First-principles data

DFT-PBEsol predicts that the (105) surface of TiTa2Re2 (I4/mmm) has a workfunction of 4.83 eV.
r²SCAN+rVV10 gives a (10$\bar{1}$1) slab of ZrTaAsS (P3m1) a γ$_{surf}$ of 2.08 J m-2.
r²SCAN, quasi-harmonic to first order predicts that ScNb$_{3}$O$_{6}$ (P6$_{3}$22) has a mean linear thermal expansion coefficient at room temperature from r2SCAN of 5.9 10⁻⁶/K, a mean α$_{L}$ (r²SCAN, 300–1000 K) of 7.2 10⁻⁶/K, a Grüneisen γ (300 K, r²SCAN) of 1.13 and a r2SCAN thermal pressure coefficient at room temperature of 2.89 MPa/K.
perturbation theory (r²SCAN) gives InS (Pbca) (temperature: 600, bands: hse06, carriers: holes, doping: 19) an ion-clamped dielectric constant passed to AMSET of 7.3.
r²SCAN+rVV10 gives CoSn$_{6}$IrF$_{6}$ (R$\bar{3}$) a D$_{calc}$ of 7.14 g/cm³, an energy above the lowest-energy combination of other phases of 10 meV atom⁻¹ and a cohesive energy of 4.36 eV per atom.
r²SCAN+rVV10 gives RbTlMn$_{3}$Te$_{4}$ (Pbam) a magnetic moment per atom of 0.00 μB/atom.
DFT-HSE06 gives Cs$_{8}$TlPb$_{6}$BiO$_{12}$ (R3) a computed band-gap energy of 2.18 eV.
Boltzmann equation in PET-MAD, on a structure that the potential relaxed and DFT didn't gives Cs$_{3}$GaSb$_{2}$ (Immm) (temperature: 300) a relative coherence contribution to the lattice thermal conductivity at room temperature (BTE, machine-learned potential) of 24.00 %, a fraction of the scattering of heat-carrying phonons arising from four-phonon (4ph) processes at room temperature in a Boltzmann transport calculation with a machine learning interatomic potential (MLIP) of 20.0 %, a phonon mean free path at which the normalized cumulative κ$_{L}$ reaches 0.5 (BTE with an MLFF, T = 300 K) of 9.1 nm, a lattice thermal conductivity along the a axis at room temperature from the Boltzmann transport equation with a machine learning interatomic potential of 0.31 W m-1 K-1, a phononic thermal conductivity κ$_{ph}$ parallel to the crystallographic b axis at room temperature from the BTE with a machine learning potential (MLP) of 0.32 W m-1 K-1 and a κ$_{L}$ along c at room temperature (MLIP-BTE) of 0.20 W m-1 K-1.